DFT results

We ran DFT-PBEsol on MnFeNi₂ (space group Pmmm, no. 47) (+2% isotropic strain within the (100) plane) and found that its density of states within about 0.2 eV of the Fermi level is 0.871 states/eV per atom, its spin polarisation near the Fermi level is -48.47 % and its largest spin moment on one atom is 3.308 μB.

When Mn₂GaSi (space group Pmn2₁, no. 31) (spin polarization neglected) is calculated with DFT-r2SCAN, the density of states within about 0.2 eV of the Fermi level is 1.364 states/eV per atom.

When HfTa₂TiSi₄ (space group Pmmm, no. 47) is calculated with DFT-PBEsol, the density of states within about 0.2 eV of the Fermi level is 0.482 states/eV per atom.

When a sheet of AuGaSSe is calculated with PBE+D4, the density of states within about 0.2 eV of the Fermi level is 0.566 states/eV per atom.

When Pt₅InP (space group P4/mmm, no. 123) (-1% isotropic strain within the (110) plane) is calculated with WC, the density of states within about 0.2 eV of the Fermi level is 0.185 states/eV per atom.

We ran DFT-PBEsol on HfSnS₄ (space group Cmmm, no. 65) and found that its density of states within about 0.2 eV of the Fermi level is 0.075 states/eV per atom.

When Pb2TiNbO6 (space group P4/mmm) is calculated with DFT (LDA), the density of states within about 0.2 eV of the Fermi level is 0.224 states/eV per atom.

We ran DFT-PBE on Mn₂NiAuPb₂ (space group R3m, no. 160) and found that its density of states within about 0.2 eV of the Fermi level is 0.491 states/eV per atom, its spin polarisation near the Fermi level is -5.54 % and its largest spin moment on one atom is 3.955 μB.

We ran DFT-PBEsol on calcite-type iron carbonate (+0.8% isotropic strain within the (0001) plane) and found that its density of states within about 0.2 eV of the Fermi level is 0.927 states/eV per atom, its spin polarisation near the Fermi level is -100 %, its largest spin moment on one atom is 3.401 μB, its energy relative to the unstrained cell is 0.819 meV/atom and its mean in-plane stress, positive in tension is 1.933 GPa. In experiments on unstrained FeCO3 (calcite type, R-3c), the ordered moment is 5 μB (for Fe, neutron diffraction).

When MgHg₃SeTe₃ (space group P4/mmm, no. 123) is calculated with DFT-PBE (remark: doubtful), the density of states within about 0.2 eV of the Fermi level is 0.447 states/eV per atom.

When SiGa (space group Fm3̄m, no. 225) is calculated with DFT-PBE, the density of states within about 0.2 eV of the Fermi level is 0.442 states/eV per atom, the mean Fermi velocity is 13.26 10⁵ m/s and the energy relative to the I-4m2 structure is 45.27 meV/atom.

We ran rev-vdW-DF2 on Fe₂PCl (space group P4mm, no. 99) (uniaxial strain ∥ [110]: -1%) and found that its density of states within about 0.2 eV of the Fermi level is 0.651 states/eV per atom, its mean Fermi velocity is 2.356 10⁵ m/s, its spin polarisation near the Fermi level is -23.25 %, its largest spin moment on one atom is 2.072 μB, its energy relative to the unstrained cell is 0.946 meV/atom and its uniaxial stress, positive in tension is -1.759 GPa.

We ran SCAN on a freestanding sheet of niobium ditelluride (NbTe₂) and found that its density of states within about 0.2 eV of the Fermi level is 0.702 states/eV per atom.

We ran DFT-r2SCAN on AcH2 (space group Fm-3m) (-1.5% uniaxial strain along [111]) and found that its density of states within about 0.2 eV of the Fermi level is 0.287 states/eV per atom, its mean Fermi velocity is 5.984 10⁵ m/s, its energy relative to the unstrained cell is 1.404 meV/atom and its uniaxial stress, positive in tension is -1.732 GPa.

We ran DFT (LDA) on Li₃Ag₃SbAs (space group P3m1, no. 156) and found that its density of states within about 0.2 eV of the Fermi level is 0.088 states/eV per atom.

We ran DFT-PBEsol on Sr₂PdMgO₄ (space group P4/mmm, no. 123) and found that its density of states within about 0.2 eV of the Fermi level is 0.432 states/eV per atom.